Cs₃H₇Mg₂ (P2₁/m) by r2SCAN meta-GGA -> mass that the first step gives off as H2 0.13 %
CoO₆Si₂Zn (C2/c) by PBEsol+DMFT at 600 K, paramagnetic -> largest instantaneous local moment along one axis by DMFT 2.91 μB, paramagnet's largest lasting local moment along one axis by DMFT 2.89 μB, gap of the paramagnet by DMFT 4.43 eV
antiperovskite BrLi₃O (Pm3̄m) by r2SCAN meta-GGA -> bulk modulus 53 GPa
AlSc₂Y (P4/mmm) by r2SCAN meta-GGA -> energy given off on taking up N2 9.59 eV per molecule, mass that the first step takes up as N2 4.5 %
O₄SnV (Cmmm) by PET-OMat corrected by r2SCAN, by classical dynamics at 300 K -> linear thermal expansion at 300 K in dynamics under a potential corrected by DFT 7.2 10⁻⁶/K
Fe₅Ni₂ (R3̄m), (101̄4) surface by r2SCAN meta-GGA -> surface energy 2.30 J/m²
ordered ZnTe₀.₅Se₀.₅ (P4̄m2) by GW (G0W0@HSE06) -> calculated band gap 2.44 eV [experiment: ZnTe0.5Se0.5 (alloy, F-43m): band gap = 2.12 eV]
AlMn₂ (I4/mmm), temperature: 300 by r2SCAN meta-GGA (remark: without scattering by electrons or spins; metallic, and in good metals electrons carry most of the heat; the lattice part leaves out scattering by electrons, so may be too high) -> lattice thermal conductivity in its best direction at 300 K by the Boltzmann equation in r2SCAN 21.96 W/(m K), mean lattice thermal conductivity with one isotope of each element at 300 K by the Boltzmann equation in r2SCAN 19.60 W/(m K), lattice thermal conductivity along a at 300 K by the Boltzmann equation in r2SCAN 21.96 W/(m K), lattice thermal conductivity along b at 300 K by the Boltzmann equation in r2SCAN 21.96 W/(m K), lattice thermal conductivity along c at 300 K by the Boltzmann equation in r2SCAN 14.88 W/(m K)
Al₃CNNa₄O₁₃Si₃ (Ccc2) by r2SCAN meta-GGA -> calculated band gap 5.05 eV
Fe₄HfMn (F4̄3m), (210) surface by r2SCAN meta-GGA -> work function 3.92 eV
InZr3N2 (P63/mmc) by r2SCAN meta-GGA -> net magnetic moment 0.00 μB per atom
Cu₂PdTi₂ (P4/nmm) by a learned potential, Reuss's bound at 300 K, on a structure that the potential relaxed and DFT didn't -> Reuss bulk modulus at 300 K by a learned potential 144.3 GPa
GeMn (P6₃/mmc), (202̄1) surface by r2SCAN meta-GGA -> work function 4.41 eV
Li₂S₄SiSr (I4̄2m), (001) surface by r2SCAN meta-GGA -> surface energy 0.60 J/m²
AgMg₄Rh₃ (R3̄m), (112̄0) surface by r2SCAN meta-GGA -> work function 4.16 eV
Fe₂Ge₂Nd (I4/mmm) by r2SCAN meta-GGA -> bulk modulus 107 GPa
Li2NbH6 (P-62m) by r2SCAN meta-GGA -> volume 7.4 Å³ per atom
BaO₁₅V₁₀ (Cmce) by r2SCAN+U -> shear modulus 91.2 GPa, Young's modulus 233 GPa
Al₃CuPr (I4mm) by r2SCAN meta-GGA -> shear modulus 59 GPa, Young's modulus 146 GPa
Ca₂Hf₃O₈ (C2/m) by HSE06 hybrid DFT -> volume 14.2 Å³ per atom
Th3As2N2 (R-3m) by r2SCAN meta-GGA -> density 9.18 g/cm³, cohesive energy 6.55 eV/atom
Ge₂Te₃ (C2/m) by r2SCAN+rVV10 -> bulk modulus 12 GPa
TiMn (Pm-3m), no spin by r2SCAN meta-GGA -> formation energy -0.03 eV per atom
SiTbTi (P4/nmm), temperature: 300 by Boltzmann equation in r2SCAN -> mean width of the phonons, as a share of their frequency, at 300 K by the Boltzmann equation in r2SCAN 0.83 %, share of the lattice thermal conductivity that is tunnelling between modes at 300 K by the Boltzmann equation in r2SCAN 0.38 %